Computed values

| Compound | Space group | System | Functional | Polycrystalline shear wave velocity [km s⁻¹] | Debye temperature derived from elastic moduli [K] |
|---|---|---|---|---|---|
| ordered Sc₀.₅In₀.₅N | #160 | (0001) biaxial strain, ε = +0.8% | DFT (PBEsol) | 2.989 | 405.9 |